Simulation summary

reaction AlH3(N(CH3)3)* → AlH2(N(CH3)3)* + H* on Al/Ni-terminated NiAl(110) precovered with 3.2 PF3 per nm², cell cross-section 0.94 nm^2; optB88-vdW//rev-vdW-DF2 (remark: the same calculation in rev-vdW-DF2 missed its lab check on clean surfaces' barriers); activation barrier from the adsorbed reactant 0.03 eV; energy of the transition state relative to the gas-phase reactant -2.03 eV; energy of the transition state less that on the clean surface, both relative to the gas -0.31 eV
HCOOH* → HCOO* + H* on Ru(0001) with 1.3 2,4-dimethylpentadienyl ligands per nm² preadsorbed, 1.59 nm² cell, dmpd: 2,4-dimethylpentadienyl; RPBE//rev-vdW-DF2; activation barrier from the adsorbed reactant 0.26 eV; reverse activation barrier from the separately adsorbed products 1.16 eV
elementary step CCO* → C2* + O* on CHC-covered Rh(211) with 3.7 preadsorbed CHC per nm², cell cross-section 1.07 nm^2; r²SCAN+rVV10//rev-vdW-DF2 (remark: the same calculation in rev-vdW-DF2 missed its lab check on clean surfaces' barriers; the barrier may be too high, as the path starts above the reactants' lowest state; the layer rearranges into a higher form than its reference, and a lower one may exist; the slab's lower magnetic state isn't used); activation barrier from the adsorbed reactant 2.68 eV; reverse activation barrier from the separately adsorbed products 1.58 eV; energy of the transition state less that on the clean surface, both relative to the gas 1.32 eV
MoF6* → MoF5* + F* on Mo(321) precovered with 5.4 Al/nm², cell cross-section 1.11 nm^2; RPBE//rev-vdW-DF2 (remark: the top lies below the separated reactants or products); activation barrier from the adsorbed reactant -0.01 eV; energy of the transition state relative to the gas-phase reactant -1.69 eV
H2O2(ads) → OOH(ads) + H(ads) on MeCp-covered Ir(111) (1.9 MeCp/nm²), cell cross-section 1.61 nm^2; r²SCAN+rVV10//rev-vdW-DF2 (remark: the same calculation in rev-vdW-DF2 missed its lab check on clean surfaces' barriers); activation barrier from the adsorbed reactant 0.45 eV
SiCl3OCH(CH2N(CH3)2)(CH3)* → dmap* + SiCl3* over NiSi(010), Ni/Si termination, axes b < a < c, dmap: 1-dimethylamino-2-propoxide; RPBE//rev-vdW-DF2 (remark: the surface itself rearranges; it probably has a faster way to split; may include a sideways shift of the top layer, which this method favours; only an estimate, as no saddle converged); activation barrier from the adsorbed reactant 1.40 eV
AlF2* → AlF* + F* on the Al-terminated Ni2Al3(10-11) surface; optB88-vdW//rev-vdW-DF2 (remark: the same calculation in rev-vdW-DF2 missed its lab check); activation barrier from the adsorbed reactant 0.43 eV
reaction Al(C2H5)(Cp)* → Al(C2H5)* + (Cp)* on Al/Ru-terminated RuAl(110); RPBE//rev-vdW-DF2 (remark: an adsorbate's ring lies on the surface, and has nearly left its metal); activation barrier from the adsorbed reactant 0.08 eV
bond scission in adsorbed SiFI2 yielding SiFI* + I* on the Si/Ti-terminated (131) plane of the C54 polymorph of TiSi2 (Miller indices for a < b < c); RPBE//rev-vdW-DF2; activation barrier from the adsorbed reactant 0.06 eV
reaction Co(tmeda)Cl2* → CoCl2* + tmeda* on Si-terminated CoSi2(111) precovered with 8.1 Cl per nm², 1.49 nm² cell, tmeda: tetramethylethylenediamine; r²SCAN+rVV10//rev-vdW-DF2 (remark: the same calculation in rev-vdW-DF2 missed its lab check on clean surfaces' barriers; the surface itself rearranges; only an estimate, as no saddle converged); activation barrier from the adsorbed reactant 2.43 eV; energy of the transition state relative to the gas-phase reactant 1.52 eV